{"formula": "Mn2TlLiCl6", "sg": "C2/c, no. 15", "xc": "r2SCAN+U+rVV10", "net spin moment [μB/atom]": 0.0}
{"formula": "IrCa2Sr3", "sg": "C2/c, no. 15", "xc": "r2SCAN+rVV10", "net spin moment [μB/atom]": 0.0}
{"formula": "BaYCo4O7", "sg": "Cmc21", "xc": "r2SCAN+U", "net spin moment [μB/atom]": 0.0}
{"formula": "Ti2NbGa2", "sg": "P4/mbm", "xc": "DFT-r2SCAN", "net spin moment [μB/atom]": 0.0}
{"formula": "Cr2AlSe4", "sg": "Fd-3m, no. 227", "xc": "DFT-r2SCAN", "net spin moment [μB/atom]": 1.0}
{"formula": "NiY2B4O10", "sg": "P21/c, no. 14", "xc": "r2SCAN+U", "net spin moment [μB/atom]": 0.1}
{"formula": "GaVNi2", "sg": "P4/mmm, no. 123", "xc": "DFT-r2SCAN", "net spin moment [μB/atom]": 0.6}
{"formula": "SnEu3I8", "sg": "R-3m, no. 166", "xc": "r2SCAN+rVV10", "net spin moment [μB/atom]": 1.8}
{"formula": "Mn4Zr4Si7", "sg": "I4/mmm, no. 139", "xc": "DFT-r2SCAN", "net spin moment [μB/atom]": 0.0}
{"formula": "IrMg2CuO6", "sg": "P1, no. 1", "xc": "DFT-r2SCAN", "net spin moment [μB/atom]": 0.0}
{"formula": "VTl3Li3Cl8", "sg": "R-3m, no. 166", "xc": "r2SCAN+U+rVV10", "net spin moment [μB/atom]": 0.2}
{"formula": "YbNb3O6", "sg": "P6322", "xc": "DFT-r2SCAN", "net spin moment [μB/atom]": 0.0}
{"formula": "ThPuH5", "sg": "P4/mmm", "xc": "DFT-r2SCAN", "net spin moment [μB/atom]": 0.0}
{"formula": "PdHgLiF6", "sg": "P42nm, no. 102", "xc": "DFT-r2SCAN", "net spin moment [μB/atom]": 0.1}
{"formula": "Pt6NiFe", "sg": "P4/mmm, no. 123", "xc": "DFT-r2SCAN", "net spin moment [μB/atom]": 0.8}
{"formula": "FeLaN3", "sg": "C2/m, no. 12", "xc": "DFT-r2SCAN", "net spin moment [μB/atom]": 0.0}
{"formula": "RePO5", "sg": "C2/c, no. 15", "xc": "DFT-r2SCAN", "net spin moment [μB/atom]": 0.0}
{"formula": "Mn2Ta", "sg": "Fd-3m, no. 227", "xc": "DFT-r2SCAN", "net spin moment [μB/atom]": 0.0}
{"formula": "SnNi5Mn2", "sg": "Pbam, no. 55", "xc": "DFT-r2SCAN", "net spin moment [μB/atom]": 1.3}
{"formula": "RuZnTlCl6", "sg": "P312, no. 149", "xc": "r2SCAN+rVV10", "net spin moment [μB/atom]": 0.0}
{"formula": "Sc5Ag4Si6", "sg": "Immm", "xc": "DFT-r2SCAN", "net spin moment [μB/atom]": 0.0}
{"formula": "BaRh2Zn", "sg": "Pmmn", "xc": "DFT-r2SCAN", "net spin moment [μB/atom]": 0.1}
{"formula": "Sn2Mn3Co3O16", "sg": "Cm, no. 8", "xc": "r2SCAN+U", "net spin moment [μB/atom]": 0.0}
{"formula": "CsBa2Ti2F11", "sg": "I-4m2", "xc": "r2SCAN+U", "net spin moment [μB/atom]": 0.1}